Crystal & Symmetry & Case & Method & Result & measured \\
\hline
low quartz (silicon dioxide) & - & (0001) slab, film 11.0 angstroms in thickness & DFT (PBE) & ionization energy 8.36 eV & SiO2 (amorphous): ionisation energy = 9.4 eV \\
hexagonal HfMoN2 & P-6m2, no. 187 & - & DFT (PBE) & density of states within about 0.4 eV of the Fermi level 0.444 states/eV per atom & - \\